First-principles data

rutile SnO2, (001) plane strained biaxially by -1% / PBEsol+D3 / strain energy E_s 2.092 meV/atom / mean biaxial stress (tension positive) -2.692 GPa